crystal	space group	system	functional	remark	ionization potential (IP) [eV]
(010) KAsF₆ surface	C2/m	15.4 Å thick	DFT-r2SCAN	-	10.03
(112̄0) HgAsP surface	R3m	10.2 Å thick	mTASK	-	4.59
Sb₂AsS₂	C2/m	sheet, 1 ML	HISS+SOC	doubtful: this k-mesh is coarse for a metal	4.97
ErSCl	Pmmn	sheet, 2L	rVV10	-	6.76
(100) Zn₃CdO₄ surface	I4̄2m	9.4 Å thick	HSEsol	-	7.25
(010) Ga₂InPSb₂ surface	Cm	4.2 Å thick	DFT (LDA)	-	5.06
Mg₂SeI₂	R3̄m	sheet, 2L	HSE06+D3	-	6.75
GaAuTe₂	Ibam	sheet, 1 ML	r2SCAN+D3(BJ)	-	5.47
Ca2AsI	R-3m	(11-20) surface, 10.8 Å film	AM05	-	3.49
BeZnS2	-	(11-20) film, about 7 Å thick ({110} on the underlying cubic axes), with Se for the outermost S	DFT-HSE06	-	6.85
Ge₂PtSe₂Te₂	C2/m	sheet, 3L	r2SCAN+D3(BJ)	-	5.36
AlB2N2P	I-4m2	(100) surface, 8.9 Å film	DFT-r2SCAN	-	4.51
(010) In₅N₂As₂Sb surface	Cm	4.0 Å thick	DFT-PBEsol	-	5.23
(100) Zn₂AgBO₄ surface	I4̄2m	11.8 Å thick	DFT (LDA)	-	6.74
(112̄0) CuNbSe₂ surface	P6₃mc	3.5 Å thick	DFT-HSE06	-	4.95
(010) LiSeAsS surface	Cm	7.9 Å thick	HSEsol	-	5.69
(112̄0) TiSrSb₂ surface	R3̄m	4.1 Å thick	DFT-PBEsol	-	4.21
(101̄0) CaSr₂O₃ surface	P3̄m1	12.3 Å thick	r2SCAN+D4	-	3.11
(010) Sn₂SrTe₃ surface	Immm	9.6 Å thick	DFT (LDA)	-	4.45
MnPt2Se6	-	sheet	r2SCAN+rVV10	-	5.68
(010) double perovskite NbLa₂LiO₆ surface	-	8.6 Å thick	HISS	-	6.88
(111) ThCs₂Cl₆ surface	Fm3̄m	6.2 Å thick	DFT-r2SCAN	-	7.42
Hf₂SSe₃	Pmn2₁	sheet, 1 ML	DFT (LDA)	-	5.83
(001) SnCaBa surface	Pnma	4.8 Å thick	HSE03	-	2.27